GGA-PBE gives BaZrAl4Si4 (space group P2/m) an average distance d_avg from Si to the 4 nearest atoms of 2.541 angstrom.
r²SCAN predicts that Sn3Si5 (space group Cm, no. 8) has an average distance d_avg from Si to the 4 nearest atoms of 2.493 angstrom.
r²SCAN gives Sn2Si3Ge5C10 (space group C2, no. 5) an average distance d_avg from Si to the 4 nearest atoms of 1.921 angstrom and an average distance d_avg from Ge to the 4 nearest atoms of 1.986 angstrom.
GGA-PBE predicts that GeHfSiO6 (space group P2, no. 3) has an average distance d_avg from Si to the 4 nearest atoms of 1.632 angstrom and an average distance d_avg from Hf to the 4 nearest atoms of 1.948 angstrom.
GGA-PBE gives SnSiO4 (space group C2, no. 5) an average distance d_avg from Si to the 4 nearest atoms of 1.632 angstrom.
LDA predicts that SiGeS2Se2 (space group P1, no. 1) has an average distance d_avg from Si to the 4 nearest atoms of 2.199 angstrom.
GGA-PBEsol predicts that ZrSiGeO6 (space group P2, no. 3) has an average distance d_avg from Si to the 4 nearest atoms of 1.625 angstrom and an average distance d_avg from Ge to the 4 nearest atoms of 1.739 angstrom.
GGA-PBEsol predicts that SiGe5N8 (space group Pm, no. 6) has an average distance d_avg from Si to the 4 nearest atoms of 1.763 angstrom and an average distance d_avg from Ge to the 4 nearest atoms of 1.836 angstrom.
GGA-PBE predicts that ScInSi2O7 (space group C2, no. 5) has an average distance d_avg from Si to the 4 nearest atoms of 1.644 angstrom.
GGA-PBEsol gives Sn3SiGe2N8 (space group Pm, no. 6) an average distance d_avg from Si to the 4 nearest atoms of 1.795 angstrom and an average distance d_avg from Sn to the 4 nearest atoms of 2.028 angstrom.
GGA-PBEsol predicts that SnSiC2 (space group Cm, no. 8) has an average distance d_avg from Si to the 4 nearest atoms of 1.904 angstrom and an average distance d_avg from Sn to the 4 nearest atoms of 2.170 angstrom.
GGA-PBEsol gives thortveitite (Sc2Si2O7) an average distance d_avg from Si to the 4 nearest atoms of 1.636 angstrom.
GGA-PBE predicts that Si2GeN4 (space group Imma, no. 74) has an average distance d_avg from Si to the 4 nearest atoms of 1.858 angstrom.
GGA-PBEsol gives Si5GeN8 (space group Pm) an average distance d_avg from Si to the 4 nearest atoms of 1.744 angstrom and an average distance d_avg from Ge to the 4 nearest atoms of 1.816 angstrom.
GGA-PBEsol gives Sn6Ge8Si3C3 (space group Pm, no. 6) an average distance d_avg from Si to the 4 nearest atoms of 2.521 angstrom and an average distance d_avg from C to the 4 nearest atoms of 2.227 angstrom.
r²SCAN predicts that SiGe (space group P1, no. 1) has an average distance d_avg from Si to the 4 nearest atoms of 2.414 angstrom.
GGA-PBEsol gives Mg2SnSiN4 (space group Pc, no. 7) an average distance d_avg from Si to the 4 nearest atoms of 1.762 angstrom.
GGA-PBEsol gives TiSi2O6 (space group C2, no. 5) an average distance d_avg from Si to the 4 nearest atoms of 1.628 angstrom and an average distance d_avg from Ti to the 4 nearest atoms of 1.804 angstrom.
GGA-PBE predicts that ZnSiN2 (space group P2_1/c, no. 14) has an average distance d_avg from Si to the 4 nearest atoms of 1.769 angstrom.
r²SCAN predicts that SnSi5C6 (space group Cm, no. 8) has an average distance d_avg from Si to the 4 nearest atoms of 1.910 angstrom.
r²SCAN gives SnSi4GeC6 (space group Cm) an average distance d_avg from Si to the 4 nearest atoms of 1.919 angstrom and an average distance d_avg from Ge to the 4 nearest atoms of 1.966 angstrom.
GGA-PBEsol predicts that Si2CO6 (space group C222) (remark: doubtful) has an average distance d_avg from Si to the 4 nearest atoms of 1.610 angstrom.
GGA-PBE gives Sn3GeSi2N8 (space group Pm, no. 6) an average distance d_avg from Si to the 4 nearest atoms of 1.800 angstrom.
r²SCAN predicts that Si3Ge5 (space group Cm, no. 8) has an average distance d_avg from Si to the 4 nearest atoms of 2.395 angstrom and an average distance d_avg from Ge to the 4 nearest atoms of 2.431 angstrom.